formula, symmetry, case, method, remark, result
"hydroxylated α-cristobalite SiO2(101) (single silanols, 4.9 OH/nm²)", -, "band of the antisymmetric C-H stretch of CH3 bonded to O (6 modes per cell) at the reacting site before the step O-Hf(OMe)3* + H2S → O-Hf(OMe)2(SH)* + MeOH (earlier: Hf(OMe)4 monomer binds at O-H and loses OMe as MeOH), 1.6 nm² surface cell", GGA-PBEsol, such values missed their lab check in r2SCAN+rVV10, mean harmonic wavenumber weighted by IR intensity 2988 cm⁻¹
pristine (10-10) face of AlN, -, "ordered monolayer of the amine C6H7N (R-NH2 → RNH2*, R = phenyl), coverage 2.59 molecules nm⁻², 2 per surface cell", rev-vdW-DF2, "this kind of calculation missed its lab check; protons moved, so the layer isn't quite the equation's product", "monolayer thickness d between the uppermost atoms of the uncoated substrate and of the molecules, neglecting H 3.7 Å"
wurtzite-structure AlN containing 4.17 at.% magnesium and 4.17 at.% germanium relative to total cations, -, "zero stress, single Al44Mg2Ge2N48 SQS, lowest-energy unconstrained switching path found, 48 f.u. reversed", r²SCAN, not checked against measurements, ferroelectric switching barrier 87.6 meV per formula unit
N diffusion along the coincidence interface of Ir(111) with N-terminated wurtzite AlN(000-1), -, "4:3 supercell match, relative rotation 30°, with the strain (1% and 1%) applied to AlN", RPBE, the same calculation in r2SCAN missed its lab check; an idealized interface, energy of the segregated solute minus that at its most stable site in bulk Ir -1.62 eV
a-InGaZnO4 (6.9 OH/nm²), -, "band of the O-H stretch of OH bonded to Ga and In (one mode per cell) at the reacting site before the step O-H* + O-AlMe2* → (O)2AlMe* + CH4 (earlier: AlMe3 monomer binds at O-H and loses Me as CH4), 1.2 nm² surface cell", rev-vdW-DF2, "not checked against measurements; one small patch, and a learned potential made the glass", absolute IR intensity A per cell (E-field perpendicular to the surface) 22 km/mol
SiC, P63mc, "N on Si's site at the Si core of the basal 30° Shockley partial, 4H polytype, Burgers vector 1/3⟨1-100⟩, line along ⟨11-20⟩, glide plane (0001), core structure: glide set, with its core atoms paired along the line, one defect per 12.3 Å of line", r²SCAN, this method missed its lab check in Si, "binding energy to the dislocation (positive = attractive) for a mid-gap Fermi level, charge state 0 at the core and +1 in the bulk 3.26 eV; segregation energy to the dislocation for charge state +1, sign chosen so that positive means attraction 2.92 eV; segregation energy to the dislocation for charge state 0, sign chosen so that positive means attraction 3.29 eV; segregation energy to the dislocation for charge state -1, sign chosen so that positive means attraction 3.45 eV"
bare Au(111), -, "ordered monolayer of C6H6O (R-OH → RO* + ½ H2, R = phenyl)", BEEF-vdW on rev-vdW-DF2 geometries, this kind of calculation missed its lab check; without the herringbone reconstruction, "most stable coverage by energy per molecule (among 3.43, 3.92 and 4.58) 4.58 molecules/nm²"
monoclinic (P21/c) ZrO2 with Ba on 6.25% of the cation sites and Nb on 12.5% of the cation sites, -, "stress-free, one quasi-random Zr26Nb4Ba2O64 cell", r2SCAN+rVV10, -, mean net Bader charge of Nb 2.85 e; mean net Bader charge of Zr 2.68 e; mean net Bader charge of Ba 1.54 e; mean net Bader charge of O -1.31 e
V_O with added N near the a-HfO2/a-SiO2 interface, -, 1.2 Å into the a-HfO2 from interface 1, TASK, one site in one model; shallow levels aren't counted; the passivant doesn't stay bonded at the defect; includes a wider rearrangement of the stack; a more oxidized form may be more stable, lowest-formation-energy charge state with the Fermi level at the valence band edge of amorphous HfO2 5 e; equilibrium charge state at EF = EC in a-HfO2 -1 e
zircon (ZrSiO4), -, "interstitial helium diffusion, path: the lowest for long-range travel along one line, charge 0", r²SCAN, not checked against measurements, "migration barrier at a hydrostatic volumetric strain of -1.5% 0.057 eV; migration barrier at a hydrostatic volumetric strain of +1.5% 0.047 eV; diffusion barrier at -2% equibiaxial strain in the (001) plane 0.074 eV; diffusion barrier at +2% equibiaxial strain in the (001) plane 0.035 eV; migration energy at -1% strain under uniaxial stress along [100], most favorable orientation 0.081 eV; migration energy at +1% strain under uniaxial stress along [100], most favorable orientation 0.069 eV"
CH3CH2OH* → CH3CHOH* + H* on Ru(0001) precovered with 5.9 CH3/nm², -, supercell area of 1.02 nm², optB88-vdW//rev-vdW-DF2, the same calculation in rev-vdW-DF2 missed its lab check on clean surfaces' barriers, activation barrier relative to the adsorbed reactant 0.96 eV; reverse activation barrier from the separately adsorbed products 0.96 eV; energy of the activated complex relative to the reactant in the gas phase 0.27 eV
"europium-doped Hf0.5Zr0.5O2 in the polar Pca2_1 phase, Eu on 12.5% of cation sites with compensating V_O on 3.12% of O sites", -, "unstressed, one Hf14Zr14Eu4O62 special quasi-random structure, single-domain, long axis labelled 1, positive 3 along the polarization relative to the fluorite parent phase", GGA-PBEsol, not checked against measurements, e33 -0.75 C/m2; e31 -0.03 C/m2; e32 -1.06 C/m2; e15 0.23 C/m2; e24 0.77 C/m2
"bare θ-TaN(0001), ending in Ta", -, "O atom (in C6MoO6; bonded to C; one of 2 alike) of reacted Mo(CO)6 (split into C5MoO5 (on Ta) and CO (on Ta)), 1.12 nm⁻² coverage", RPBE ΔSCF on r2SCAN+rVV10 geometries, "its lab check passed, but had no case like this; the surface is metastable, as it has a lower form; other products may be lower; a charge-transfer final state, so the main line may lie higher", O 1s core-level binding energy relative to EF (calibrated against one experimental peak) 532.59 eV
C diffusion along the coincidence-site-lattice interface between Cu(111) and W(110), -, "10:8 surface cells in registry, relative rotation 5.3°, tungsten strained by -0.3% and -2.3%", r²SCAN, this method missed its lab check; an idealized interface, energy of C in the substitutional position above its ground-state configuration there 0.78 eV; energy of C in the interstitial position above its ground-state configuration there 0.00 eV
amorphous In-Ga oxide (In:Ga = 1:1), -, "Ga atom (with a share of the trapped electrons; neighbours O at 1.90, 1.90, 1.93 and 1.95 Å; nearest metal In at 2.96 Å; 1.85 Å from the defect) at an O vacancy (charge 0; the missing O was bonded to 3 In and 1 Ga; nearest metals In at 1.7 Å, Ga at 1.8 Å, In at 2.2 Å, In at 2.6 Å and Ga at 3.0 Å)", r2SCAN ΔSCF, not checked against measurements; a learned potential made the glass, XPS chemical shift ΔEb of the Ga 2p level relative to its mean in the defect-free film -0.57 eV
SiH2CH3 on Si-terminated NbSi2(10-12) with a preadsorbed N(CH3)2 density of 3.9 × 10¹⁴ cm⁻², -, supercell area of 1.53 nm², rev-vdW-DF2, the surface itself rearranges, nearest-neighbour distance from adsorbate Si to surface Si 2.48 Å; shortest Si–Nb bond length between adsorbate and surface 2.62 Å; shortest H–Nb bond length between adsorbate and surface 1.86 Å; C–H bond distance in the adsorbate 1.10 Å; C–Si bond distance in the adsorbate 1.90 Å; d_max(Si-H) within the adsorbate 1.75 Å
monoclinic HfO2, -, "nearest-neighbor Nb_{Hf}–Lu_{Hf} pair, ground-state configuration in each charge state", DD-r2SCAN, not checked against measurements, "relaxation volume ΔV_rel of the 0 charge state 1.2 Å3; biaxial strain coefficient of the formation energy, (001) plane, tensile strain positive, charge state q = 0 -17 meV/%; strain coefficient of the formation energy for uniaxial stress along [100], tension positive, charge state q = 0 -5 meV/%"
germanium interstitial in amorphous Ni50Zr50, -, "initially placed in the largest voids and relaxed, averaged over sites", PBEsol on r2SCAN geometries, the same calculation in r2SCAN missed its lab check; a learned potential made the glass; other atoms move most in some hops; single hops understate the barrier to diffusion, lowest single-hop migration barrier 0.83 eV
RhSi, "Pnma, no. 62", "hafnium diffusion by exchange with a vacancy, Rh-site species + V_Rh pair, cell setting with b < a < c", r²SCAN, -, Bader charge on Hf in the most stable configuration 1.65 e; magnetic moment of Hf in the lowest-energy state 0 μ_B; defect relaxation volume in the ground state 2.9 Å3; closest Hf-Si contact in the lowest-energy structure 2.62 Å; closest Hf-Rh contact in the lowest-energy structure 2.75 Å
cleavage reaction N2H4(a) → 2 NH2(a) on the C6H6-covered Mo(110) facet (1.7 C6H6 per square nanometre), -, supercell area of 1.75 nm², harmonic transition-state theory on rev-vdW-DF2, this method missed its lab check on clean surfaces' barriers; any barrier to entering the layer is left out, "log10 γ (reaction probability per gas-phase collision with the surface, no blocking by the layer, 300 °C) 0.0"
H/Ge(110) at a coverage of one H on every top-layer Ge atom, -, "etch step (*Ge)(*GeH)2Ge• + Br2(g) → (*Ge)(*GeH)2GeBr + Br(g) (the dangling bond taking Br from Br2), cell area 1.36 nm²", r2SCAN+rVV10, "its k-points omit Γ, so the gap may be too wide", "energy of the highest occupied state of the initial slab, referenced to vacuum -4.88 eV; lowest unoccupied level of the slab relative to the vacuum level before reaction -4.07 eV; highest occupied energy level of the slab relative to vacuum after the reaction step and removal of any gaseous product -5.20 eV; position of the slab's lowest empty electronic level after the step and loss of any gaseous product (vacuum level set to zero) -3.10 eV"
amorphous Ga-Zn oxide (Ga:Zn = 1:2), -, "Ga atom (neighbours O at 1.81, 1.82, 1.89 and 1.94 Å; nearest metal Zn at 2.86 Å; 3.39 Å from the defect) at an O vacancy holding one H (charge 0; as H on metal; the missing O was bonded to 2 Ga and 1 Zn; nearest metals Zn at 1.6 Å, Ga at 2.0 Å, Ga at 2.6 Å, Ga at 3.2 Å and Zn at 3.2 Å)", HSE06 on r2SCAN geometries, a learned potential made the glass; it may ionize in a larger cell; this form is never the stable one in HSE06, s-orbital spin population in the atom's PAW sphere 0.003 electrons; spin-up minus spin-down p occupancy of the atom's PAW sphere 0.004 electrons; d-orbital spin population in the atom's PAW sphere 0.001 electrons
the aqueous oxidation of the Si-Si bond of SiH(NH2)2-SiH3 (a cluster model of silicon-rich nitride) by H2O2, -, "3 further explicit waters, etchant at 1 mol/L, multistep oxidation", r2SCAN-D4/SMD//B3LYP-D4, this method missed its lab check, "Gibbs energy change ΔG for forming the prereaction complex from the separated reactants at 25 °C 10.5 kJ/mol; G(adduct intermediate) − G(separated reactants) at 25 °C -22.4 kJ/mol; second transition-state free energy at 25 °C for silicon–oxygen bond formation with hydrogen transfer and cleavage of the Si–Si and O–O bonds, referenced to infinitely separated reactants -18.6 kJ/mol; relative free energy of the product complex (PC) at 25 °C, with the sum of the isolated reactants set to zero -567.7 kJ/mol"
gaseous TiF(OH)2, -, name: fluorodihydroxotitanium, binary-encounter-Bethe (BEB) theory on G0W0 levels//ωB97X-D3(BJ), not checked against measurements, maximum total EI cross section 9.05 Å²; electron energy E_max at peak ionization cross section 96 eV
CHCHCCHCO adsorbate on Ir(100), -, -, rev-vdW-DF2, -, "Bader charge on the adsorbate (net) -0.68 e; ΔWF on adsorption, 1.19 nm² per adsorbate -0.32 eV; highest harmonic vibrational frequency of the adsorbate 3022 cm⁻¹"
monoclinic-phase HfO2(010) between two Pt(111) electrodes, -, "interstitial N (1.2 Å outside the electrode's outer plane; nearest its centre are N at 0.0 Å, Pt at 2.0 Å and Pt at 2.0 Å) in a stack", PBEsol on r2SCAN geometries, atoms' shifts narrowly missed their lab check; one small model of the interface, initial-state O 1s XPS shift produced by the defect at a single atomic site 3.9 Å from its center 0.03 eV
shorted capacitor of tetragonal (P42/nmc) ZrO2 (100) between O-ended IrO2(100) electrodes, -, "8 cation planes thick, clamped to the polar phase's lattice, pseudocubic indices, fourfold axis in the plane along the polar phase's long axis, rutile IrO2 strained to fit the film, single domain", r2SCAN+rVV10, not checked against measurements; an electrode reconstructed in the reference capacitor; an interface reacted in the reference capacitor; the film didn't stay polar in the reference capacitor, energy relative to the same capacitor with a film that started polar -1 meV per formula unit
ferroelectric o-phase (Pca21) Hf0.5Zr0.5O2 (001) layer between two grounded Mo (110) contacts, -, "8 cation planes thick, ordered alloy, bcc Mo strained to fit the film, abrupt single-domain model, polarization counted from cubic fluorite, polarized from bottom to top, with one added O atom in the bottom electrode, one per 79 Å², neutral cell", r2SCAN+rVV10, not checked against measurements, "formation energy of the added O, relative to O2 at 0 K, uncorrected -1.95 eV; electrons transferred from defect to bottom-electrode atoms (Bader) -1.27; Bader electron transfer ΔN (defect → top-electrode atoms) 0.00; Bader charge of the added O -1.14 e; depth of the added O past the electrode's first metal plane 0.87 Å"
bulk BAs (F-43m) in which 1.56% of the arsenic sites are occupied by germanium (impurity density 5.7×10²⁰ cm⁻³), -, "periodic dopants in the neutral charge state, lattice vectors of the r2SCAN-relaxed undoped host, spin-orbit effects omitted", HSE06 on r2SCAN geometries, not checked against measurements, free-hole density normalized to the dopant density (p/N_dop) 1; calculated bandgap of the undoped material 1.826 eV
reactant adduct in the vapor-phase ligand-exchange step HfH2(CH3O)2 + BH3 → HfH3(CH3O) + BH2OCH3, -, S = 0, ωB97M-V//ωB97X-D3(BJ), not checked against measurements, enthalpy relative to the separated reactants at 298 K -216.5 kJ/mol
"GaAs:Ca (F-43m, [Ca] = 1.4×10²¹ cm⁻³, 6.25% of the Ga sublattice)", -, "periodic dopants in the neutral charge state, lattice vectors of the r2SCAN-relaxed undoped host, spin-orbit effects omitted", HSE06 on r2SCAN geometries, not checked against measurements, hole Fermi energy Ev − EF of the undoped host at equal hole density in the rigid-band approximation 0.354 eV; Fermi-level DOS of the undoped crystal in the rigid-band approximation (RBA) at the same hole density p 6.2e+21 per eV per cm³
individual Rh atom on the (111) surface of Ag, -, -, r2SCAN+rVV10, this method missed its lab check on metal adatoms, adatom binding energy relative to the free atom (negative = bound) -2.780 eV